Calculated properties

| Compound | Symmetry | Functional | Formation energy per atom [eV/atom] |
|---|---|---|---|
| In$_{2}$NiMg$_{2}$La | Cmcm, orthorhombic | DFT-r2SCAN | -0.3 |
| Mg$_{5}$CaSb$_{2}$As$_{2}$ | P$\bar{3}$m1, trigonal | r2SCAN+rVV10 | -0.8 |
| AuSb$_{7}$Te | P3m1, trigonal | DFT-r2SCAN | 0.0 |
| Cd$_{5}$Sr | P6/mmm, hexagonal | DFT-r2SCAN | -0.2 |